At the DFT-HSE06 level, the Ti-O pair (Ti(Si)–Oᵢ) in 4H-SiC (space group P6₃mc) (4H polytype, charge +1, spin 1/2, on the quasi-cubic site of Si, about Cs symmetry, nucleus: Si with 4 C at 1.87 to 1.91 Å, 4.75 Å from the atom with the most spin) shows a net spin on the atom (in its Voronoi cell) of 0.014 electrons, a net s spin on the atom (in its PAW sphere) of 0.002 electrons, a net p spin on the atom (in its PAW sphere) of 0.009 electrons and a net d spin on the atom (in its PAW sphere) of 0.002 electrons.
At the DD-PBE0 on HSE06 geometries level, the Ti-F pair (Ti(Hf)–Fᵢ) in baddeleyite-type HfO₂ (charge -2, spin 1/2, about C1 symmetry, nucleus: Hf with 7 O at 2.02 to 2.27 Å, 3.34 Å from the atom with the most spin) shows a net spin on the atom (in its Voronoi cell) of 0.001 electrons.